DFT results

formula & symmetry & case & functional & remark & result \\
\hline
Ir & Fm$\bar{3}$m, No. 225 & antimony diffusion via vacancies, substitutional on the Ir site, paired with V_Ir & r2SCAN meta-GGA & - & Bader charge of Sb (in the lowest state) 0.97 e; magnetic moment of Sb (in the lowest state) 0 μB; relaxation volume (in the lowest state) -0.2 Å³; shortest Sb-Ir distance (in the lowest state) 2.68 Å \\
Si2 Ti1 & Fddd, No. 70 & Ir randomly substituted for Ti, c = 11.9/100 per lattice site, or 36% relative to Ti sites only & DFT (PBEsol) & a cell changed shape, which a film might not allow & root-mean-square displacement of the atoms from their lattice sites 0.18 Å; largest principal strain against the perfect crystal at equal volume (in any cell, uncertain by up to 2 points) 4.1 % \\
hydroxylated monoclinic ZrO2(001), with 7.5 bridging OH per nm², after replacing 7.5 OH per nm² by Cl & - & removal of one surface atom as ZrCl4(g), 1.07 nm² cell & RPBE//r2SCAN+rVV10 & not checked against measurements; an upper bound & removal energy (at the easiest site found, with any ligands taken from the surface) -1.27 eV \\
SiO$_{2}$ layer on Si$_{0.5}$Ge$_{0.5}$(001) strained to match silicon in-plane & - & Si dangling bond (backed by two Si and one Ge, a centre of the Pb family) near the interface, 0.9 Å into the Si0.5Ge0.5 from interface 1, total charge 0, reaction: Si• + H2 → Si-H + H & r2SCAN+rVV10 & one path at one site in one model; the same calculation in HSE06 missed its lab check & reaction energy from separated reactants to separated products 1.22 eV \\
m-HfO$_{2}$ & - & $\mathrm{H_{i}}$-$\mathrm{O_{i}}$ complex, total magnetic moment 1 μB for q = +2 and 0 μB for q = +1, metastable configuration at q = +1 & r2SCAN meta-GGA & the pair isn't bound at some charges; one charge is only metastable; such energies were too low in their lab check & vertical emission energy if radiative (electron capture at charge +2) 2.86 eV \\
V_Ga near the interface of Al$_{2}$SiO$_{5}$ with the (0001) face of GaN & - & GaN side of interface 1, the Ga-face (0001) of GaN facing Al$_{2}$SiO$_{5}$, 6.1 Å in, 4 N neighbours & HSE06 hybrid DFT & one site in one model; the defect moves or rebonds away from this site; not converged with the cell's size; an unsure charge correction; this method missed its lab check & transition level above valence band of GaN (+4/+3) 0.33 eV; transition level below conduction band of GaN (+4/+3) 2.88 eV; transition level above valence band of amorphous Al2SiO5 (+4/+3) 1.11 eV; transition level below conduction band of amorphous Al2SiO5 (+4/+3) 4.60 eV \\
a single W adatom on two layers of pseudomorphic Ti on Ta(110) & - & - & transition-state theory on r2SCAN+rVV10 with PBEsol's prefactor & not checked against measurements; the search for paths was incomplete; the added element's arrangement is assumed & rate per path of hopping in the easiest direction (25 °C) 6.1e+08 s⁻¹; rate per path of hopping in the easiest direction (100 °C) 3.6e+09 s⁻¹; rate per path of hopping in the easiest direction (250 °C) 2.7e+10 s⁻¹; rate per path of hopping in the easiest direction (400 °C) 8.2e+10 s⁻¹ \\
initially bare Rh(100), after adsorbing 27.9 F per nm² & - & 1.15 nm² cell & r2SCAN+rVV10 & a rebuilt layer, which a real surface needn't reach; its electronic state is in doubt; r2SCAN+rVV10's magnetism here may be an artefact & mean Bader charge before the modification (surface Rh bonded to 1 F of the added atoms) 0.04 e; mean Bader charge after the modification (surface Rh bonded to 1 F of the added atoms) 0.27 e; mean length of the intact back bonds to Rh before the modification (surface Rh bonded to 1 F of the added atoms) 2.671 Å; mean length of the intact back bonds to Rh after the modification (surface Rh bonded to 1 F of the added atoms) 2.673 Å \\
aluminum acetylacetonate species Al(acac)(CH$_{3}$)$_{2}$ on Pt(111) & - & acac: acetylacetonate & rev-vdW-DF2 & a bond is so stretched that an adsorbate may be little more than its pieces; some starts fell apart, so it may be short-lived & shortest bond from adsorbate Al to surface Pt 2.42 Å; shortest bond from adsorbate C to surface Pt 2.11 Å; shortest bond from adsorbate O to surface Pt 2.16 Å; Al-C bond length within the adsorbate 1.96 Å; longest C-C bond length within the adsorbate 1.55 Å; Al-O bond length within the adsorbate 1.77 Å \\
Si–N bond cleavage by aqueous OH⁻ in the silicon nitride cluster model SiF$_{3}$-N(SiH$_{3}$)$_{2}$ & - & with 6 extra explicit water molecules and 1 M etchant, via an associative route & ωB97M-V/SMD//B3LYP-D4 & this method missed its lab check & electronic energy of the fourth transition state relative to the separated reactants (Si-N breaks) -139.9 kJ/mol; electronic energy of the product complex relative to the separated reactants -167.8 kJ/mol \\
reaction Cu(CH3C(O)CHC(CH2)O)(acac)* → Cu(acac)* + CH3C(O)CHC(CH2)O* on Al/Cu-terminated η2-CuAl(001) (axes b < c < a) & - & acac: acetylacetonate & RPBE//rev-vdW-DF2 & - & activation barrier from the adsorbed reactant 0.89 eV \\
cubic Y$_{2}$O$_{3}$ & - & $\mathrm{Bi_{Y}}$ center, charge -3, spin 1/2, on the Y site with 6 O at a mean 2.28 Å, about C1 symmetry, nucleus: Bi with 2 O at 2.36 to 2.41 Å, part of the defect and with the most spin & HSE06 hybrid DFT & this charge is never the stable one; the isotropic part lacks core polarization & principal ²⁰⁹Bi hyperfine value (smallest in size) -117 MHz; principal ²⁰⁹Bi hyperfine value (middle in size) -1972 MHz; principal ²⁰⁹Bi hyperfine value (largest in size) -2006 MHz \\
the aqueous cleavage of the Y-O bond of YCl2(H2O)-OY(OH)2(H2O) (a cluster model of Y2O3) by water & - & 3 further explicit waters, in pure water, hydrolysis & r2SCAN-D4/SMD//B3LYP-D4 & this method missed its lab check; the metal has fewer neighbors than in many solids, so may react far more easily than its film; the metal may hold too few waters; ωB97M-V's barriers on metals are below measured ones; forms with a further bridge, which can be much lower, were left out & Gibbs energy barrier at 25 °C (largest rise from the reactants or any minimum reached first) 49.2 kJ/mol; log10 of the Eyring rate per bond in s⁻¹ (25 °C, in pure water) 4.2 \\
hexagonal La$_{2}$O$_{3}$ & P$\bar{3}$m1, No. 164 & $\mathrm{F_{O}}$-$\mathrm{Zr_{La}}$ complex, charge +2, on the O site with 6 La at 2.73 Å, atom: Zr with 5 O at 2.04 to 2.17 Å, part of the defect & r2SCAN meta-GGA & - & Bader charge of Zr (ground state) 2.54 e \\
aqueous conversion of [Ga(C5H7NO4)(H2O)3]⁺ (octahedral, singlet, ligand bound by 1 amine N and 2 carboxyl O) to [Ga(C5H8NO4)(OH)(H2O)3]⁺ (octahedral, singlet, ligand bound by 1 amine N and 1 carboxyl O, protonated at carboxyl O) & - & balanced by liquid water; ligand, in any protonation state: L-glutamate & r2SCAN-D4/SMD//B3LYP-D4 with no outer waters & not checked against measurements & standard Gibbs energy change at 25 °C 0.0 kJ/mol \\
hydroxyl-covered β-Ga$_{2}$O$_{3}$(010) slab with 5.8 terminal and 5.8 bridging OH per nm² of surface & - & surface Ga atom (bonded to 5 O, and to N of the adsorbate; 1.7 Å below the adsorbate-free surface's top heavy atom) beside the adsorbed product of the step O-H* + Ti(NMe2)4 → O-Ti(NMe2)3* + HNMe2, at a coverage of 0.73/nm² & HSE06 ΔSCF on r2SCAN+rVV10 geometries & its lab check passed, but had no case like this; the product may have lower forms & core-level Ga 2p3/2 binding-energy shift (relative to the substrate's own line) -0.38 eV \\
amorphous indium zinc oxide with an atomic In:Zn ratio of 5:1 & - & O atom (neighbours Zn at 1.94 Å (which has 4 O), In at 2.10 Å (6 O), In at 2.29 Å (5 O), In at 2.34 Å (5 O)), quenched sample #7, defects: none, rearranged to lower energy, broadening: 1 eV, energy calibration: measured ZnO peak & r2SCAN with a full core hole & such values missed their lab check; a learned potential made the glass & onset of the O K-edge absorption (where the cross-section reaches 0.25 Mb) 531.53 eV; centroid of the O K-edge absorption (over 528 to 548 eV) 538.17 eV; peak energy of the O K-edge absorption (1st of 3 peaks) 533.6 eV; peak energy of the O K-edge absorption (2nd of 3 peaks) 538.0 eV; peak energy of the O K-edge absorption (3rd of 3 peaks) 540.2 eV \\
amorphous indium gallium zinc oxide with an atomic ratio of In:Ga:Zn = 5:1:6 & - & O atom (bonded to 3 In and 1 Zn at 2.01 to 2.36 Å), defect-free quenched configuration #7 & HSE06 on r2SCAN geometries & such values missed their lab check; a learned potential made the glass & quadrupole coupling C_Q of ¹⁷O -1.72 MHz \\
carbon diffusion along the CSL heterointerface of Ru(0001) and Ti-terminated TiN(111) & - & commensurate 16:13 interface supercell, rotated 13.9°, TiN strained 0.3%/0.3% & RPBE & the same calculation in r2SCAN missed its lab check; an idealized interface & energy of the substitutional C above the most stable state of C there 1.62 eV; energy of the interstitial C above the most stable state of C there 0.00 eV \\
clean AlN(000-1)-2×2 with Al adatoms & - & reaction GeH4(g) → GeH3* + H* (dissociative adsorption; GeH3 goes to the Al adatom and H to the N rest atom) at an adatom and the nearest rest atom (bare Al and bare N), 1.00 nm² cell & r2SCAN+rVV10 & this method missed its lab check on barriers; no saddle was found; the barrier from the intact adsorbed state is unknown & activation barrier (from the start of the path) 0.00 eV \\
wurtzite GaN & P6$_{3}$mc, No. 186 & $\mathrm{Ca_{Ga}}$-$\mathrm{Sn_{Ga}}$ complex, most stable geometry for each charge state & r2SCAN meta-GGA & not checked against measurements & lowest principal value of the elastic dipole (positive if it expands the crystal) (charge 0) 17.4 eV; middle principal value of the elastic dipole (positive if it expands the crystal) (charge 0) 23.3 eV; highest principal value of the elastic dipole (positive if it expands the crystal) (charge 0) 23.5 eV \\
amorphous In-Zn oxide (In:Zn = 1:1) & - & O atom (bonded to 3 In and 1 Zn; 2.87 Å from the defect) at an O vacancy holding one H (charge +1; as H on metal; the missing O was bonded to 3 In and 1 Zn; nearest metals Zn at 1.8 Å, In at 2.2 Å, In at 2.3 Å, In at 2.8 Å and In at 2.9 Å) & r2SCAN meta-GGA & not checked against measurements; a learned potential made the glass; without the cell's charged background, about 0.2 eV higher per unit of positive charge; with the core hole its sign may differ & initial-state O 1s binding-energy shift (relative to its element's mean in the defect-free film) 0.26 eV; initial-state O 1s binding-energy shift (relative to the same atom without the defect) 0.01 eV \\
the gas-phase ligand exchange Ti(CH3)Cl3 + Al(C2H5)3 → Ti(C2H5)(CH3)Cl2 + Al(C2H5)2Cl & - & - & r2SCAN-D4//ωB97X-D3(BJ) & not checked against measurements; DFT didn't confirm the whole path; a lower saddle may exist & transition-state enthalpy at 298 K (relative to the separated reactants, singlet path, step 1 of 2) -24.8 kJ/mol \\
alpha-quartz GeO2 & P3121 & S migration by the interstitial mechanism, path: the lowest for long-range travel, charge +2 & r2SCAN meta-GGA & a rival form or path lies close; not checked against measurements & lowest principal value of the saddle's elastic dipole less the ground state's orientation average (positive if it expands the crystal) -7.6 eV; middle principal value of the saddle's elastic dipole less the ground state's orientation average (positive if it expands the crystal) -3.0 eV; highest principal value of the saddle's elastic dipole less the ground state's orientation average (positive if it expands the crystal) 4.2 eV \\
Al2 Cu1 & I4/mcm, No. 140 & Ar randomly substituted for Al, 2.9 defects per 100 lattice sites, i.e. 4% of the Al sublattice, static lattice, directionally averaged & LDA + Kubo-Greenwood on PBEsol geometries & many defects may have changed form on relaxing & residual resistivity 27.3 μΩ cm; residual resistivity per defect concentration 9.6 μΩ cm per % of sites \\
amorphous gallium zinc oxide with an atomic Ga:Zn ratio of 1:2 & - & Ga atom (bonded to 4 O at 1.84 to 1.91 Å), defect-free quenched configuration #6 & HSE06 on r2SCAN geometries & such values missed their lab check; a learned potential made the glass & quadrupole coupling C_Q of ⁷¹Ga 15.4 MHz \\
4H-SiC & - & $\mathrm{N_{i}}$ center, 4H polytype, -1 charge state, defect concentration 1×10²⁰ cm⁻³, free-carrier scattering neglected & HSE06 (partly with r2SCAN force constants) + T-matrix and Boltzmann transport & the same calculation in r2SCAN missed its lab check on dopants that give free carriers; the defect's scattering is probably a little low; from a small supercell, whose images affect the defect strongly & mean phonon-defect scattering rate (2 THz) 1.1 ns⁻¹; mean phonon-defect scattering rate (3 THz) 14 ns⁻¹; mean phonon-defect scattering rate (4 THz) 250 ns⁻¹; mean phonon-defect scattering rate (6 THz) 48 ns⁻¹; mean phonon-defect scattering rate (8 THz) 110 ns⁻¹; mean phonon-defect scattering rate (12 THz) 92 ns⁻¹ \\
CHOH* scission to HCO* + H* on Si-terminated ZrSi$_{2}$ (021) (axis convention c < a < b) & - & - & harmonic transition-state theory on rev-vdW-DF2 & this method missed its lab check on barriers & log10 of the forward rate constant in s⁻¹ (200 °C) 9.7; log10 of the forward rate constant in s⁻¹ (300 °C) 10.3; log10 of the forward rate constant in s⁻¹ (400 °C) 10.7; log10 of the backward rate constant in s⁻¹ (300 °C, per site at unit coverages) 3.2 \\
oxygen vacancy (V_O) close to the interface of ZnO(11$\bar{2}$0) with amorphous Al$_{2}$O$_{3}$ & - & 2.3 Å from interface 2 in a-Al$_{2}$O$_{3}$, coordinated by 3 Al & TASK & one site in one model; a nearby site is lower; a lower state of another sort isn't counted; not converged with the cell's size; a lower structure may be missing; the same calculation in HSE06 missed its lab check & effective correlation energy U (charge +1) 1.24 eV \\
amorphous gallium zinc oxide with an atomic Ga:Zn ratio of 5:1 & - & Ga atom (bonded to 4 O; to 5 O without the defect; 2.33 Å from the defect) at an O vacancy (charge +2; the missing O was bonded to 3 Ga; nearest metals Ga at 2.2 Å, Ga at 2.3 Å, Ga at 2.4 Å, Ga at 2.9 Å and Ga at 3.3 Å) & LAK on r2SCAN geometries & such values missed their lab check; a learned potential made the glass & quadrupole coupling C_Q of ⁷¹Ga 12.4 MHz \\
an SnS-type monolayer of Ge2STe (Ge and S above, Ge and Te below) & - & in a form with no polar shift, on the polar form's lattice & DFT (PBEsol) & not checked against measurements; the gap closes away from the polar form, so it's sensitive to the k-mesh & energy relative to the polar form 161.61 meV per 4-atom cell \\
Mg1 O1 & Fm$\bar{3}$m, No. 225 & $\mathrm{Pd_{Mg}}$ center, spin-polarized, total moment 1 μB at charge state +1 and 2 μB at charge state 0 & r2SCAN meta-GGA & the carrier changes its orbital on the way; from an extrapolated curve; such barriers missed their lab check, and real ones can be far lower & classical capture barrier from the configuration-coordinate curves (hole capture at charge 0) 0.03 eV \\